Crystal, Space group, Case, Functional, Remark, Result
cobalt disilicide (CoSi₂), #225, "unsupported 1.77-nm-thick nanosheet with (100) faces, made, thickness 13 atomic layers, two Si-terminated surfaces, T = 300 K, I ∥ [011]", RPBE on rescaled r2SCAN geometries, not checked against measurements, ballistic conductance per width 19.3 G₀/nm; ballistic conductance per cross-sectional area 0.834 ×10¹⁵ S/m²; ratio to the bulk's ballistic conductance per area 1.06; ratio to the bulk's conductivity (at the same constant relaxation time) 0.919
"3-atom Cu cluster on TiN(111), with a full layer of O in the places of the next N, and H on one O in three", -, "most stable structure located, not reacted with the substrate", r2SCAN+rVV10, this method missed its lab check; an idealized termination, energy per atom relative to the bulk metal 1.82 eV; binding energy per atom against free atoms (positive if bound) 2.31 eV
"Sn(NMe2)4 adsorbed on Mo(110), with half a layer of O in threefold hollows (2×1)", -, "adsorbed as the whole molecule, 0.89 per square nanometre", r2SCAN+rVV10, -, shortest bond from adsorbate N to surface Mo 2.30 Å; shortest bond from adsorbate Sn to surface O 2.25 Å; largest change in Sn-N bond length on adsorption 0.236 Å; largest change in C-N bond length on adsorption 0.032 Å; largest change in C-H bond length on adsorption -0.012 Å
gaseous OsBr4, -, name: osmium tetrabromide, ωB97M-V//ωB97X-D3(BJ), a ground state's spin is unsure, Os 5d share of the orbital emptied by vertical ionization 58 %; Br 4p share of the orbital emptied by vertical ionization 42 %; root-mean-square radius of the orbital emptied by vertical ionization 1.9 Å
a-Si₃N₄ surface bearing 4.3 NH₂ groups and 4.3 NH groups per nm², -, "reaction [C5HF6O2]* + Ru(tmm)(CO)3 → [C5HF6O2]Ru(tmm)(CO)2* + CO (Ru(tmm)(CO)3 = tricarbonyl(trimethylenemethane)ruthenium) at a full inhibitor layer of hexafluoroacetylacetone (enol) (bound by Hhfac + NH2* → C5HO2F6* + NH3; 1.7 per nm²), less one molecule per cell,, A = 1.16 nm² per cell", r2SCAN+rVV10, not checked against measurements; its edge-sharing tetrahedra may be unusually reactive; one patch of a glass that a learned potential made; the slab has a lower form, transition-state energy (relative to the separated reactants) 1.20 eV; activation barrier (from the adsorbed state) 1.98 eV; reaction energy (from the separated reactants to the adsorbed products) 0.67 eV; reaction energy (from the separated reactants to the separated products) 0.89 eV
"hydroxylated (1̄11) surface of monoclinic ZrO₂, bearing 4.5 bridging OH groups per square nanometre", -, "reaction O-H* + (O)2Zr(C5H5)(NMe2)* → (O)3Zr(C5H5)* + HNMe2 (later ligand exchange; following O-H* + ZrCp(NMe2)3 → O-Zr(C5H5)(NMe2)2* + HNMe2 and then O-H* + O-Zr(C5H5)(NMe2)2* → (O)2Zr(C5H5)(NMe2)* + HNMe2; the grafted Zr is bonded to three O of the surface), A = 1.33 nm² per surface cell", transition-state theory on ωB97M-V//r2SCAN+rVV10, r2SCAN+rVV10 missed its lab check on barriers; the products lie above the transition state, log10 of the rate constant of crossing the barrier in s⁻¹ (100 °C) -3.0; log10 of the rate constant of crossing the barrier in s⁻¹ (200 °C) 0.3; log10 of the rate constant of crossing the barrier in s⁻¹ (300 °C) 2.5; log10 of the rate constant of crossing the barrier in s⁻¹ (400 °C) 4.0
polar orthorhombic (Pca21) HfO2 with Al on 6.25% of the cation sites and compensating vacancies on 1.56% of the O sites, -, "(001) film at 0% biaxial strain, one quasi-random Hf30Al2O63 cell, uniform polarization reversal with oxygen crossing the cation planes, through Pbcm", GGA-PBEsol, not checked against measurements, "switching barrier 157.6 meV per formula unit; energy of the reversed state relative to the start, with the dopants left in place 12.2 meV per formula unit; spontaneous polarization (half the charge switched along c) 71.4 μC/cm²"
HO2 adsorbed on bare Cu(111), -, "coverage 1.14 per nm², reacted: split into OH (on Cu) and O (on Cu), 1 O-O bond opened", RPBE, the same calculation in r2SCAN+rVV10 missed its lab check; other products may be lower, reactive adsorption energy from the gas (negative if exothermic) -3.52 eV
F* on Si-terminated NiSi₂(111) (* = surface-bound atom), -, -, rev-vdW-DF2, this method missed its lab check on binding energies, harmonic free energy of adsorption at 10 Pa (200 °C) -4.40 eV; harmonic free energy of adsorption at 10 Pa (300 °C) -4.19 eV; harmonic free energy of adsorption at 10 Pa (400 °C) -3.98 eV
the gas-phase dissociation Si(NMe2)(OMe)3 → Si(OMe)3 + NMe2, -, -, ωB97M-V//ωB97X-D3(BJ), not checked against measurements, bond dissociation energy at 0 K 4.46 eV
the gas-phase ion-pair formation e⁻ + TaF3(OH) → TaF2(OH)⁺ + F⁻ + e⁻, -, -, ωB97M-V//ωB97X-D3(BJ), not checked against measurements, thermochemical threshold energy at 0 K 9.90 eV
β-gallium sesquioxide, #12, "P on the Ga site (P_Ga), charge +2, at a 4-fold site of Ga, Cs symmetry, local vibrational mode: the 3rd highest of 4", r²SCAN, "its lab check passed, but had no case like this", isotope shift of the harmonic wavenumber (¹⁸O in place of ¹⁶O at an O 1.55 Å from the defect's P) -12.8 cm-1
S at the asymmetric 70° grain boundary (10 -6 -4 1)/(8 -6 -2 -9) in hcp Ru, -, "lowest arrangement found, 7.94 solute atoms per nm²", PBEsol + Landauer transport, the same calculation in r2SCAN missed its lab check on pure metals' clean boundaries; the solute changed the boundary's structure; a lower structure may exist, specific resistance added to the clean boundary's 0.367 fΩ m²; specific resistance 1.13 fΩ m²; mean electron reflection probability (incident from the (10 -6 -4 1) grain) 61.6 %; mean electron reflection probability (incident from the (8 -6 -2 -9) grain) 66.3 %; Landauer conductance per area 0.5660 ×10¹⁵ S/m²
aluminium (Al), #225, "(111) cleavage with Cr replacing Al atoms at the fracture plane, chromium sheet concentration 3.63/nm², equivalent to 1 in every 4 primitive planar cells, neutral supercell, split at an interlayer distance of 2.30 Å", r²SCAN, -, "largest atomic magnetic moment (at a rigid opening of 2.2 Å) 3.16 μB; largest atomic magnetic moment (rigidly separated, far apart) 3.17 μB"
carborundum (SiC), #216, fully relaxed (111)[11̄0] shear deformation, r²SCAN, -, strain energy (at 1.4% shear strain) 1.0 meV/atom; strain energy (at 3.5% shear strain) 6.5 meV/atom; strain energy (at 7% shear strain) 26.0 meV/atom; strain energy (at 10.5% shear strain) 57.8 meV/atom; strain energy (at 14% shear strain) 101.1 meV/atom; strain energy (at 17.5% shear strain) 154.9 meV/atom
hafnium(IV) oxide (HfO₂), #29, "interstitial P (Pᵢ), lowest-energy structure on the migration pathway", GGA-PBEsol, a rival form or path lies close; not checked against measurements, "relaxation volume (charge -1, Fermi level at the valence band top) 20.8 Å³; relaxation volume (charge -1, Fermi level at the conduction band bottom) 19.0 Å³"